Calculated properties

the first transition state in the aqueous oxidation of the Si-Si bond of SiH3-SiH3 (a cluster model of silicon) by H2O2, 4 further explicit waters, etchant at 1 mol/L, multistep oxidation; at this point: Si-O forms and 2 H transfers; ωB97M-V/SMD//B3LYP-D4; WBI of the Si–Si bond to the leaving group 0.97; q_IAO(central Si) 0.34 e; charge of the departing Si atom in the intrinsic atomic orbital basis 0.48 e
second transition state of OH⁻-induced Si-Si bond cleavage in the Si cluster model Si(SiH₃)(OH)₂-SiH₃ in aqueous solution, 4 further explicit waters, etchant at 1 mol/L, associative path; at this point: Si-Si breaks; ωB97M-V/SMD//B3LYP-D4; WBI of the Si–Si bond to the leaving group 0.39; q_IAO(central Si) 1.39 e; charge of the departing Si atom in the intrinsic atomic orbital basis -0.14 e
second intermediate in the aqueous oxidation of the Si-Si bond of SiH2(SiH3)-SiH3 (a cluster model of silicon) by HO2⁻, no further explicit waters, etchant at 1 mol/L, multistep oxidation; at this point: adduct; ωB97M-V/SMD//B3LYP-D4; WBI of the Si–Si bond to the leaving group 0.96; q_IAO(central Si) 0.42 e; charge of the departing Si atom in the intrinsic atomic orbital basis 0.33 e; new-bond Si–O Wiberg index 0.38
Si(OH)₃-Si(GeH₃)₃ dissolved in water, prior to attack on the bond marked by the dash; ωB97M-V/SMD//B3LYP-D4; WBI of the Si–Si bond to the leaving group 0.88; q_IAO(central Si) 1.58 e; charge of the departing Si atom in the intrinsic atomic orbital basis -0.16 e; E_HOMO -9.488 eV; LUMO level (possibly a diffuse orbital) 0.775 eV
second intermediate in the aqueous cleavage of the Si-Si bond of SiF2-Si on an edge of a ten-atom cage cut from silicon and capped with H, as on a (100) face (a cluster model of silicon) by acid hydrolysis with H3O⁺, 3 further explicit waters, etchant at 1 mol/L, associative path; at this point: adduct; ωB97M-V/SMD//B3LYP-D4; WBI of the Si–Si bond to the leaving group 0.90; q_IAO(central Si) 1.20 e; charge of the departing Si atom in the intrinsic atomic orbital basis -0.03 e; new-bond Si–O Wiberg index 0.65
TS1 for hydrolysis of the Si-Si bond of the Si cluster model Si(OH)₃-SiF₃ in water, 3 further explicit waters, in pure water, associative path; at this point: Si-O forms; ωB97M-V/SMD//B3LYP-D4; WBI of the Si–Si bond to the leaving group 0.80; q_IAO(central Si) 1.50 e; charge of the departing Si atom in the intrinsic atomic orbital basis 1.57 e; Wiberg index of the developing Si···O bond 0.19